r2SCAN run on MoRe2As7 (Fmm2), (100) surface finished: r2SCAN E_ads(H₂, molecular) = -0.41 eV
r2SCAN run on TbSnGe (Cmcm), (010) surface finished: r2SCAN E_ads(H₂, molecular) = -0.16 eV
r2SCAN run on Co4SiP3 (Pm), (10-1) surface finished: r2SCAN E_ads(H₂, molecular) = -0.43 eV
r2SCAN run on MgMnTeO₆ (P312), (0001) surface plane finished: r2SCAN E_ads(H₂, molecular) = -0.18 eV
r2SCAN run on TlBa₂RhNb₂O₉ (P3̄m1), (101̄2) surface plane finished: r2SCAN E_ads(H₂, molecular) = -0.52 eV
r2SCAN run on ReTcO₆ (Fm3̄m), (100) surface plane finished: r2SCAN E_ads(H₂, molecular) = -0.17 eV
r2SCAN run on NaTcO₃ (P2₁/m), (100) surface plane finished: r2SCAN E_ads(H₂, molecular) = -0.11 eV
r2SCAN run on Zr₅Pd₅Cu₂Au₈ (P2/c), (010) surface plane finished: r2SCAN E_ads(H₂, molecular) = -0.38 eV
r2SCAN run on Y₁₃HfGe₇Se₇ (R3), (31̄2̄4) surface plane finished: r2SCAN E_ads(H₂, molecular) = -0.35 eV
r2SCAN run on SrRhGe₃ (I4mm), (100) surface plane finished: r2SCAN E_ads(H₂, molecular) = -0.37 eV
r2SCAN run on SrCoGe3 (I4mm), (100) surface finished: r2SCAN E_ads(H₂, molecular) = -0.57 eV
r2SCAN run on ZrZnGa₂₂As₂₄ (P1), (11̄3) surface plane finished: r2SCAN E_ads(H₂, molecular) = -0.33 eV